* PtPdSi2 in Pmc2_1: PET-OMAD-S (machine-learned potential) (remark: without LO-TO splitting) highest Γ-point phonon frequency 391 cm⁻¹
* W2MoS6, Bi substituting for W (site 1 of 2) in a sheet, 16.7% Bi: r2SCAN (remark: doubtful: the moment doesn't fit the electron count, so bands are partly filled on this k-mesh) total spin magnetic moment of the cell 0.778 μB, highest spin moment of any atom 0.190 μB